Relaxed structures from a DFT study of the C54 TiSi2(001) / 7 atomic planes of N-terminated rock-salt TaN(111) / C54 TiSi2(001) junction

They can include metastable forms and reference structures, such as a clean host or a free molecule. Learned potentials proposed many of the starting structures, and made any amorphous part.

One of the parted halves (28 N, 30 Si, 21 Ta and 15 Ti atoms), relaxed in r2SCAN with the first 18 atoms held:
94
Lattice="8.2271 0 0 -4.1135 7.1532 0 0 0 42" pbc="T T F"
Ti 0.298 0.854 6.5
Si 3.075 0.854 6.5
Si 5.748 0.854 6.5
Si -1.038 3.239 6.5
Si 1.635 3.239 6.5
Ti 4.412 3.239 6.5
Si -2.479 5.623 6.5
Ti 0.298 5.623 6.5
Si 3.075 5.623 6.5
Si -0.422 2.047 8.631
Ti 2.355 2.047 8.631
Si 5.132 2.047 8.631
Ti -1.759 4.431 8.631
Si 1.018 4.431 8.631
Si 3.691 4.431 8.631
Si -3.095 6.815 8.631
Si -0.422 6.815 8.631
Ti 2.355 6.815 8.631
Si 1.617 0.85 10.779
Ti 4.405 0.866 10.769
Si 7.193 0.861 10.811
Ti 0.307 3.221 10.757
Si 3.081 3.243 10.777
Si 5.746 3.218 10.802
Si -1.048 5.625 10.764
Si 1.651 5.63 10.761
Ti 4.412 5.626 10.772
Si -0.441 4.424 12.814
Si 1.006 6.787 12.819
Si 1.018 2.008 12.911
Si 3.707 2.088 12.915
Ti 2.314 4.416 12.91
Si 5.118 4.406 12.889
Ti -1.717 6.849 12.92
Si 3.671 6.834 12.923
Ti 6.451 2.016 13.036
Ti 0.285 5.55 14.931
Si -2.573 5.737 14.937
Si 3.06 1.103 15.02
Si 1.513 3.097 15.027
Si 6.056 0.445 15.084
Si -1.184 3.387 15.073
Si 3.093 5.466 15.057
Ti 4.416 3.287 15.153
Ti 0.344 0.852 15.283
N 3.759 1.448 16.676
N 0.896 2.533 16.721
N 6.096 3.269 16.696
N 3.285 4.634 16.704
N -2.799 6.701 16.715
N 6.738 0.566 16.787
N 0.382 5.69 16.898
Ta -1.508 5.176 17.226
Ta 5.009 0.163 18.048
Ta 2.012 1.202 17.973
Ta -0.882 2.147 18.031
Ta 4.356 3.154 17.992
Ta 1.519 4.246 17.976
Ta 3.786 6.303 18.033
N 3.789 1.546 19.319
N 0.926 2.535 19.33
N 3.192 4.539 19.316
N 6.748 0.501 19.439
N 6.027 3.15 19.443
N 0.706 5.686 19.477
N -2.931 6.931 19.456
Ta -0.393 4.043 20.162
Ta 5.139 4.916 20.157
Ta -0.972 6.812 20.169
Ta 2.629 2.87 20.722
Ta 0.111 0.804 20.992
Ta 5.68 1.72 20.993
Ta 2.101 6.115 21.006
N -1.484 5.252 21.559
N 4.547 0.074 21.693
N 2.106 1.131 21.682
N -0.749 2.61 21.677
N 4.407 3.301 21.673
N 1.398 4.206 21.68
N 4.093 5.955 21.68
Ta 3.766 1.537 23.245
Ta 0.903 2.569 23.242
Ta 3.227 4.541 23.243
Ta 6.174 3.539 23.254
Ta 0.304 5.641 23.284
Ta -2.692 6.63 23.267
Ta 6.748 0.505 23.985
N -1.481 5.268 24.124
N 1.974 1.157 24.215
N 4.451 3.176 24.21
N 1.475 4.315 24.218
N 4.869 0.128 24.327
N -0.865 2.323 24.315
N 3.891 6.209 24.318

One of the parted halves (28 N, 30 Si, 21 Ta and 15 Ti atoms), relaxed in r2SCAN with the first 18 atoms held:
94
Lattice="8.2271 0 0 -4.1135 7.1532 0 0 0 42" pbc="T T F"
Ti 0.298 0.854 6.5
Si 3.075 0.854 6.5
Si 5.748 0.854 6.5
Si -1.038 3.239 6.5
Si 1.635 3.239 6.5
Ti 4.412 3.239 6.5
Si -2.479 5.623 6.5
Ti 0.298 5.623 6.5
Si 3.075 5.623 6.5
Si -0.422 2.047 8.631
Ti 2.355 2.047 8.631
Si 5.132 2.047 8.631
Ti -1.759 4.431 8.631
Si 1.018 4.431 8.631
Si 3.691 4.431 8.631
Si -3.095 6.815 8.631
Si -0.422 6.815 8.631
Ti 2.355 6.815 8.631
Si 1.617 0.852 10.779
Ti 4.405 0.868 10.772
Si 7.198 0.857 10.809
Ti 0.307 3.22 10.756
Si 3.083 3.243 10.779
Si 5.744 3.218 10.8
Si -1.048 5.623 10.766
Si 1.654 5.626 10.762
Ti 4.415 5.624 10.774
Si -0.44 4.414 12.817
Si 1.006 6.783 12.82
Si 1.024 2.013 12.913
Si 3.71 2.096 12.927
Ti 2.313 4.416 12.916
Si 5.116 4.399 12.894
Si 3.666 6.829 12.925
Ti -1.714 6.855 12.917
Ti 6.449 2.013 13.025
Ti 0.281 5.548 14.927
Si -2.592 5.737 14.911
Si 3.06 1.118 15.036
Si 1.497 3.099 15.047
Si 6.042 0.452 15.083
Si -1.156 3.362 15.062
Si 3.084 5.472 15.069
Ti 4.42 3.302 15.179
Ti 0.33 0.858 15.294
N 3.75 1.465 16.708
N 6.083 3.264 16.702
N 3.264 4.644 16.733
N 6.734 0.582 16.775
N 0.916 2.545 16.77
N -2.801 6.745 16.752
N 0.38 5.688 16.909
Ta -1.527 5.179 17.15
Ta 2.024 1.197 18.009
Ta -0.89 2.175 18.028
Ta 4.348 3.209 18.019
Ta 1.482 4.25 18.017
Ta 3.799 6.321 18.042
Ta 4.982 0.159 18.053
N 6.748 0.518 19.361
N 3.844 1.531 19.351
N 0.858 2.516 19.379
N 6.046 3.21 19.448
N 3.191 4.643 19.364
N 0.625 5.679 19.492
N -2.883 6.887 19.482
Ta -0.424 4.048 20.296
Ta 5.161 4.932 20.28
Ta -0.957 6.818 20.307
Ta 2.638 2.886 20.561
Ta 0.128 0.869 20.825
Ta 5.588 1.701 20.806
Ta 2.152 6.08 20.828
N -1.489 5.283 21.734
N 2.09 1.224 21.792
N 4.368 3.283 21.77
N 1.443 4.198 21.787
N 4.71 0.079 21.886
N -0.854 2.458 21.862
N 4.008 6.12 21.867
Ta 6.727 0.499 23.039
Ta 3.807 1.45 23.327
Ta 0.792 2.554 23.321
Ta 6.156 3.476 23.275
Ta 3.24 4.661 23.287
Ta 0.321 5.676 23.28
Ta -2.763 6.642 23.282
N 2.622 2.89 24.058
N -0.334 3.954 24.134
N 5.022 4.908 24.143
N 0.336 0.872 24.179
N 5.498 1.908 24.178
N 2.018 5.875 24.183
N -0.943 6.941 24.159

One of the parted halves (30 Si and 15 Ti atoms), relaxed in r2SCAN with the first 18 atoms held:
45
Lattice="8.2271 0 0 -4.1135 7.1532 0 0 0 42" pbc="T T F"
Si -0.188 1.025 32.562
Si 2.485 1.025 32.562
Ti 5.262 1.025 32.562
Si -1.628 3.409 32.562
Ti 1.149 3.409 32.562
Si 3.926 3.409 32.562
Ti -2.965 5.794 32.562
Si -0.188 5.794 32.562
Si 2.485 5.794 32.562
Ti -0.908 2.217 34.694
Si 1.869 2.217 34.694
Si 4.542 2.217 34.694
Si -2.245 4.602 34.694
Si 0.428 4.602 34.694
Ti 3.205 4.602 34.694
Si -3.685 6.986 34.694
Ti -0.908 6.986 34.694
Si 1.869 6.986 34.694
Si 4.499 2.142 26.158
Ti -0.909 2.217 26.163
Si 1.907 2.288 26.156
Si 0.385 4.517 26.162
Ti 3.204 4.602 26.165
Si -2.207 4.679 26.159
Si -3.722 6.912 26.158
Ti -0.908 6.985 26.164
Si 1.913 7.068 26.162
Ti 1.149 1.024 28.257
Si 3.924 1.024 28.297
Si 6.599 1.028 28.299
Si -0.19 3.406 28.299
Si 2.485 3.409 28.296
Ti 5.26 3.41 28.256
Si -1.628 5.795 28.298
Ti 1.148 5.793 28.253
Si 3.924 5.793 28.297
Si 0.419 2.208 30.422
Ti 3.205 2.217 30.427
Si 5.99 2.226 30.421
Ti -0.909 4.601 30.427
Si 1.878 4.61 30.42
Si 4.532 4.593 30.421
Si -2.235 6.994 30.421
Si 0.42 6.976 30.42
Ti 3.205 6.986 30.426
